Sn7GeO16 (space group Immm), (110) surface by r²SCAN → surface energy γ 1.38 J/m²
orthorhombic zinc tin nitride (space group #33) by r²SCAN → volumetric mass density 6.54 g/cm³, decomposition energy ΔEd (compound minus competing phases) -71 meV/atom, cohesive energy per atom 3.67 eV atom⁻¹
SbAsO₄ (space group #20) by HSE → calculated smallest valence-to-conduction band separation at the same k-point 4.56 eV, volumetric mass density 4.43 g/cm³
TlAgV₂O₇ (thallium silver vanadium oxide) (space group #5) by HSE → magnetic moment 0.00 μ_B/atom
ZnPtTeO₆ (space group #149) by r²SCAN → magnetic moment 0.00 μ_B/atom
Cu₄S₃ (copper sulfide) (space group #164), no spin by r²SCAN → volumetric mass density 4.70 g/cm³, cohesive energy per atom 3.73 eV atom⁻¹, density of states at the Fermi energy 0.272 per eV per atom
Y2PdN (space group Cmcm), (001) surface by DFT-LDA → surface energy γ 1.33 J/m²
Gd₂Mn₂O₇ (gadolinium manganese oxide) (space group #46) by r²SCAN → cell volume per atom 11.4 A^3/atom
ordered Cs₀.₅Rb₀.₅F (space group #62) by r²SCAN → volumetric mass density 4.36 g/cm³, decomposition energy ΔEd (compound minus competing phases) 21 meV/atom, cohesive energy per atom 3.63 eV atom⁻¹
AgCu₂O₄ (silver copper oxide) (space group #12) by r²SCAN → volumetric mass density 6.14 g/cm³, cohesive energy per atom 3.60 eV atom⁻¹, density of states at the Fermi energy 0.334 per eV per atom
Hf₂Zr₂Pb₂C₃ (hafnium zirconium lead carbide) (space group #164), (0001) facet by r²SCAN → surface energy γ 0.17 J/m²
Te20O41 (space group P1) by B3LYP → calculated smallest valence-to-conduction band separation at the same k-point 4.65 eV, volumetric mass density 4.90 g/cm³